First-principles data

Compound & Space group & Method & Result \\
\hline
Ca2RhPt3As4 & P-4m2 & DFT (r2SCAN) & worst-axis ρ_0λ 31.7 ×10⁻¹⁶ Ω m² \\
InY3Te2 & No. 71 & r²SCAN+rVV10 & worst-axis ρ_0λ 61.2 ×10⁻¹⁶ Ω m² \\
CuNi14Si & No. 38 & DFT (r2SCAN) & worst-axis ρ_0λ 11.7 ×10⁻¹⁶ Ω m²; spin polarization of the current 45 % \\
Zn4RhBa2 & No. 139 & DFT (r2SCAN) & worst-axis ρ_0λ 29.9 ×10⁻¹⁶ Ω m² \\
IrFe2Mn & No. 123 & DFT (r2SCAN) & worst-axis ρ_0λ 15.6 ×10⁻¹⁶ Ω m²; spin polarization of the current -42 % \\
InIr2La2 & No. 127 & DFT (r2SCAN) & worst-axis ρ_0λ 31.6 ×10⁻¹⁶ Ω m² \\
NiPd4Au2 & Cmmm & DFT (r2SCAN) & worst-axis ρ_0λ 16.6 ×10⁻¹⁶ Ω m² \\
Ag2PtLa5 & No. 55 & DFT (r2SCAN) & worst-axis ρ_0λ 44.5 ×10⁻¹⁶ Ω m² \\
Au6Ca2Si3 & No. 189 & DFT (r2SCAN) & worst-axis ρ_0λ 25.0 ×10⁻¹⁶ Ω m² \\
Ga2InCa5 & No. 140 & DFT (r2SCAN) & worst-axis ρ_0λ 36.5 ×10⁻¹⁶ Ω m² \\
ScLaSi4 & No. 55 & DFT (r2SCAN) & worst-axis ρ_0λ 36.9 ×10⁻¹⁶ Ω m² \\
V3CrS6 & No. 182 & DFT (r2SCAN) & worst-axis ρ_0λ 365 ×10⁻¹⁶ Ω m²; spin polarization of the current 1 % \\
Al6AgPd5 & No. 10 & DFT (r2SCAN) & worst-axis ρ_0λ 10.5 ×10⁻¹⁶ Ω m² \\
Au2Ca5Ge & No. 140 & DFT (r2SCAN) & worst-axis ρ_0λ 50.4 ×10⁻¹⁶ Ω m² \\
RbHg3F9 & P6/mmm & DFT (r2SCAN) & worst-axis ρ_0λ 35.0 ×10⁻¹⁶ Ω m² \\
AuPdMn2 & No. 47 & DFT (r2SCAN) & worst-axis ρ_0λ 19.5 ×10⁻¹⁶ Ω m² \\
IrFe3Nb2 & No. 194 & DFT (r2SCAN) & worst-axis ρ_0λ 21.2 ×10⁻¹⁶ Ω m² \\
Y3Te2Se & No. 139 & r²SCAN+rVV10 & worst-axis ρ_0λ 73.5 ×10⁻¹⁶ Ω m² \\
ZnSr2Si3 & No. 69 & DFT (r2SCAN) & worst-axis ρ_0λ 46.0 ×10⁻¹⁶ Ω m² \\
Al2InIr2NiTi3 & No. 38 & DFT (r2SCAN) & worst-axis ρ_0λ 165 ×10⁻¹⁶ Ω m² \\
Mg5Ag2 & C2/c & DFT (r2SCAN) & worst-axis ρ_0λ 15.3 ×10⁻¹⁶ Ω m² \\
ZnPt8La3 & No. 160 & DFT (r2SCAN) & worst-axis ρ_0λ 26.3 ×10⁻¹⁶ Ω m² \\
NbNi15Si4 & P4/mmm & DFT (r2SCAN) & worst-axis ρ_0λ 124 ×10⁻¹⁶ Ω m² \\
In3Pt4CaBa2 & No. 115 & DFT (r2SCAN) & worst-axis ρ_0λ 25.4 ×10⁻¹⁶ Ω m² \\